DFT results

[r2SCAN meta-GGA] HfSiAs in P4/nmm: ΔEf = -0.7 eV atom⁻¹